First-principles data

Within PBE0, AlGa₂ScN₄ (space group P4̄2m) (-1.6% biaxial strain in the (100) plane) is found to have a computed min. direct gap of 4.873 eV.